Calculated properties

Calculations on the gas-phase reaction cyclo[C(CO)CHCHCHCH] → cyclo[CCHCHCHCH] + CO with a collision-limit estimate on r2SCAN-D4//PBE0-D3(BJ) with Lindemann falloff (remark: not checked against measurements; the products need a change of spin) yield a decadic logarithm of the maximum rate coefficient in s⁻¹ at 300 °C in 100 Pa of N₂ of -10.4.

Calculations on an O atom (bonded to 3 In and 1 Zn; 2.58 Å from the defect) at an O vacancy holding one H (charge +1; as H on metal; the missing O was bonded to 4 In; nearest metals In at 2.1 Å, In at 2.2 Å, In at 2.6 Å, In at 2.6 Å and In at 3.7 Å) in amorphous In-Ga-Zn oxide (In:Ga:Zn = 3:1:1) with r²SCAN (remark: such values missed their lab check; a learned potential made the glass) yield a nuclear quadrupole coupling constant C_Q of ¹⁷O of 2.65 MHz and an asymmetry parameter of the nuclear quadrupole interaction of 0.25.

Calculations on the reaction O-Al(OH)(OiPr)* + H2O → O-Al(OH)2* + iPrOH (co-reactant's ligand exchange; following O-H* + AlMe2(OiPr) → O-AlMe(OiPr)* + CH4 and then O-AlMe(OiPr)* + H2O → O-Al(OH)(OiPr)* + CH4; the grafted Al is bonded to one O and one OH of the surface) on α-cristobalite SiO₂(101) at a hydroxyl coverage of 4.9 nm⁻² (one OH per silanol Si) (simulation cell of area 1.63 nm²) with r2SCAN+rVV10 yield a lower bound on the imaginary frequency of the transition state of 584 1/cm.

Calculations on Rh on Si's site in β-Si3N4 (P63/m) (charge -1, spin 1, about C1 symmetry, nucleus: Si with 4 N at 1.66 to 1.75 Å, 3.11 Å from the atom with the most spin) with HSE yield a Voronoi spin population of the atom of 0.015 electrons, a Ns↑ − Ns↓ in the atom's PAW sphere of 0.001 electrons, a spin-up minus spin-down p occupation in the atom's PAW sphere of 0.003 electrons and an integrated d spin density inside the atomic PAW sphere of 0.006 electrons.

With HSE, we obtain for Br replacing O (Br(O)) in monoclinic gallium oxide (charge +2, spin 1/2, on the O site with 3 Ga at a mean 1.91 Å, about C1 symmetry, nucleus: Ga with 6 O at 1.90 to 2.08 Å, 2.08 Å from the atom with the most spin) (remark: this charge is never the stable one; the isotropic part lacks core polarization) a Fermi contact term for ⁶⁹Ga of -32.2 MHz and a ⁶⁹Ga anisotropic hyperfine parameter b (A∥ = a + 2b) of -0.64 MHz.

With r2SCAN+rVV10//rev-vdW-DF2, we obtain for the reaction Zr(CH3NCH2)(N(CH3)2)2(Cp)* → Zr(N(CH3)2)2(Cp)* + CH3NCH2* on Al-terminated D023-ZrAl3(110) (remark: this method puts whole depositions too far uphill) a surface reaction energy ΔE, each adsorbate in its own cell of -0.50 eV.

Calculations on a bilayer of MoSSe (S-Mo-Se from the bottom) on MoSSe (Se-Mo-S from the bottom) in AbA AbA stacking (in-plane lattice strained -2% along both axes, site letters run upward, cations lowercase and anions uppercase) with LDA (remark: not checked against measurements) yield a relative energy with respect to AbA BcB stacking of 71.05 meV per unit cell and a vdW gap d_vdW (atomic plane to atomic plane) of 3.645 angstrom.

Calculations on Y on Zr's site next to a vacancy of O in HfZrO4 (Pc) (polar orthorhombic phase, Hf and Zr in alternate (001) planes, charge +2, spin 1/2, on the O site with 1 Hf and 2 Zr at a mean 2.11 Å, about C1 symmetry, nucleus: Hf with 7 O at 2.05 to 2.22 Å, 2.14 Å from the atom with the most spin) with PBEsol on HSE06 geometries (remark: the isotropic part lacks core polarization) yield an isotropic hyperfine coupling constant of ¹⁷⁷Hf of -17.3 MHz and an axial part (A∥ − A_iso)/2 of the ¹⁷⁷Hf hyperfine tensor of 0.41 MHz.

Calculations on the Si-N bond-breaking reaction in wet etching of silicon nitride (modeled as a Si(NH₂)F₂-NHSiH₃ cluster) by aqueous OH⁻ with N(CH₃)₄⁺ (1 M pre-complexed etchant, +3 explicit H2O, associative route) with r2SCAN-D4/SMD//B3LYP-D4 (remark: this method missed its lab check; the change with temperature is unreliable; ωB97M-V's Si-N barriers are far below those from measured etch rates) yield a common logarithm of the transition-state theory (TST) rate per bond per second with 1 molar pre-associated etchant at 80 °C of 5.5.

Calculations on an ordered monolayer of the thiol C10H5F17S (R-SH → RS* + ½ H2, R = 1H,1H,2H,2H-perfluorodecyl) on bare (110)-oriented copper surface (2-molecule cell, 3.72 molecules/nm²) with optB88-vdW on rev-vdW-DF2 geometries (remark: this kind of calculation missed its lab check; without the metal adatoms that real thiolates bind; such changes were mostly too negative; noisy by about 0.05 eV; a thicker slab binds a little more weakly) yield a coating-induced work function change of 0.84 eV.

Calculations on the dissociation step *Co(CH₂CHCH₂)(CO)₃ → *Co(CO)₃ + *CH₂CHCH₂ on the (110) facet of CoSi₂ terminated by both Co and Si with harmonic transition-state theory on rev-vdW-DF2 (remark: this method missed its lab check on barriers; an adsorbed state has a lower form, perhaps behind a barrier; the path may rise further; only an estimate, as no saddle converged; further bonds break past the saddle) yield a log10 kf(200 °C) in s⁻¹ of 11.3, a log10 kf(300 °C) in s⁻¹ of 11.4 and a log10 kf(400 °C) in s⁻¹ of 11.5.

With HSE, we obtain for C interstitial (C_i) near the interface, nitrided SiO₂ on 4H-SiC polar faces (1.8 Å into the amorphous SiO2 from interface 1, the Si face, (0001), of 4H-SiC against nitrided SiO2, bonded to 1 C + 1 H at charge +2, bonded to 1 C + 2 Si at charge -2) (remark: one site in one model; the defect moves or rebonds away from this site; not converged with the cell's size; this method missed its lab check) an effective Hubbard correlation energy U of the defect at charge -1 of 0.10 eV.